crystal; space group; theory; cell volume per atom [Å³ per atom]
Ag2Th2N2TeSe; R3m; r2SCAN; 21
Ba₂F₇Mn; P2₁/c; r²SCAN+U; 16
N₃RhTi₄; P6₃/mmc; r2SCAN; 11
TiOs3O8; P2; PBEsol; 10